Compound	Symmetry	System	Method	Remark	Result
an extra Mo atom in amorphous GeSe	-	charge +3, Fermi level at mid-gap, mean over cells' lowest sites	DD-PBE0 on r²SCAN geometries	not checked against measurements; a learned potential made the glass	insertion energy relative to an isolated Mo atom -4.70 eV
cubic ordered Ga0.875Al0.125As	F-43m, no. 216	La_{Ga} center, ordered alloy, Wyckoff position 4a, coordinated by 4 As at an average distance of 2.46 Å	HSE06 hybrid DFT	-	nearest-neighbour La–As distance, charge state 0 2.77 Å; distance of the La atom from the lattice site, charge 0 1.10 Å
NiSi2	-	open step along [11-2] on the (111) surface, fluorite structure, unreconstructed, terrace ending in a whole Si-Ni-Si layer, one layer high, from the vicinal (597) surface with terraces 13.3 Å wide, lowest-energy edge termination in PBEsol at midway chemical potentials, whose least coordinated atom is Si with 5 neighbours, stoichiometric	DFT (PBEsol)	-	drop in ledge energy per repeat length on geometry optimization 436 meV; number of missing neighbors within 2.80 Å per step period, in excess of those of the terraces 4; period along the step edge 6.60 Å; step height 3.11 Å
bare monoclinic-phase ZrO2 (-111) substrate	-	Al atom (bonded to 3 C, and to O of the surface) of intact adsorbed AlEt3, surface coverage 0.75 nm⁻²	HSE06 ΔSCF on r²SCAN+rVV10 geometries	its lab check passed, but had no case like this; its calibration, in a metal, may not carry over	Al 2p3/2 core ionization energy (relative to the vacuum level of the surface with no adsorbate, calibrated using one experimental peak) 77.12 eV